{"compound": "wolframite InTaO4", "space_group": "P2/c", "method": "r²SCAN", "electron effective mass along a direction 41° from [001] [m_e]": 0.73, "electron mass parallel to the b-axis [m_e]": 1.2, "effective mass of conduction electrons along a direction inclined 41° to the reciprocal lattice vector a* [m_e]": 2.4}